Task: estimate the DFT (PBEsol) result for the band of the rock of CH3 bonded to N (the 2nd highest in wavenumber of 3 such; 3 modes per cell) at the reacting site after the step Ge-O-H* + Hf(NMe2)4 → Ge-O-Hf(NMe2)3* + HNMe2 (earlier: GeCl4 binds at O-H and loses Cl as HCl, then H2O replaces the grafted group's Cl with OH, releasing HCl (three times)) on α-cristobalite SiO2(101) with 4.9 single silanols per nm² (1.6 nm² cell) (remark: not checked against measurements; the product may have lower forms).
Answer: infrared intensity (per cell, field normal to the surface) 6.8 km/mol